When NaICl2 (space group C2/c) is calculated with GGA-PBEsol, the formation energy is -1.08 eV/atom. When K2NiF4-type Rb2MgF4 (space group I4/mmm) (+3% uniaxial strain along [100]) is calculated with HSE, the average volume per atom is 16.8 Å3/atom. We ran r²SCAN on Hg2Zn3Se4Te (space group R3m) ((0001) plane strained biaxially by +1%, remaining dimensions unchanged) (remark: without LO-TO splitting) and found that its highest-frequency Γ mode without LO–TO splitting is 224 cm-1. When MgSc2SnO6 (space group R3) (under an applied pressure of 4 GPa) is calculated with MACE-MPA-0 (machine-learned potential), the average volume per atom is 11.6 Å3/atom. When SmIr2Si2 (space group I4/mmm) is calculated with r²SCAN, the average volume per atom is 17.1 Å3/atom. We ran HSE on MgAg2Al2 (space group C2/m) ((001) plane strained biaxially by +3.6%, remaining dimensions unchanged) and found that its DOS near EF (about ±0.2 eV) is 0.201 states/eV per atom and its avg. in-plane stress (+ = tension) is 6.083 GPa. We ran GGA-PBEsol on In2PAs (space group R3m) (biaxially strained by +3% in the (0001) plane) and found that its average volume per atom is 27.9 Å3/atom. We ran HSE on Li2ScBiTe4 (space group P2/m) and found that its average volume per atom is 27.8 Å3/atom. We ran GGA-PBEsol on AgAuSrSnCl6 (space group R3) and found that its relative permittivity εr (electronic contribution, averaged over directions) is 4.111 and its directionally averaged long-wavelength refractive index is 2.027. When HfTe (space group I4_1md) (shear strain of +6.75% between the [110] and [001] directions) is calculated with HSE, the strain-induced change in total energy is 18.12 meV per atom and the tangential stress is 3.878 GPa. We ran r²SCAN on Sc5Nb2O12 (space group C2/m) ((100) plane strained biaxially by -1.5%, remaining dimensions unchanged) (remark: without LO-TO splitting) and found that its highest-frequency Γ mode without LO–TO splitting is 817 cm-1. We ran r²SCAN on CeIrSi3 (space group I4mm) (using the LuIrSi3 cell parameters) and found that its lowest optical phonon frequency at Γ (imaginary shown as negative) is 112.4 cm-1. When Mg2Rh3In (space group Cmmm) ([100] axis strained by -2.25%, remaining dimensions unchanged) is calculated with HSE, the computed band gap is 0.00 eV. We ran GGA-PBEsol on orthorhombic NiGe (space group Pnma) (biaxially strained by -1% in the (001) plane) and found that its DOS near EF (about ±0.2 eV) is 0.319 states/eV per atom, its strain-induced change in total energy is 1.768 meV per atom and its avg. in-plane stress (+ = tension) is -2.207 GPa. We ran PET-OMat-S (machine-learned potential) on CdSnZn2Te4 (space group C2/m) (biaxially strained by +1% in the (010) plane) and found that its strain-induced change in total energy is 1.072 meV per atom and its avg. in-plane stress (+ = tension) is 0.695 GPa. We ran optPBE-vdW on Cu2Sc2SO3 (space group Cm) (remark: doubtful) and found that its electron band mass is 1.02 m0.